When In2AlN2As (P3m1) is calculated with SevenNet-0 (machine-learned potential), the formation energy per atom is -0.2 eV per atom.

When δ-YH2 is calculated with DFT-PBEsol, the elastic tensor component C44 is 70.71 GPa, the νH is 0.249, the longitudinal wave velocity of the polycrystalline aggregate is 5.971 km s⁻¹, the isotropic aggregate VS is 3.450 km s⁻¹ and the Debye temperature (elastic) is 506.6 K. Measurements on it find a Debye temperature of 537 K.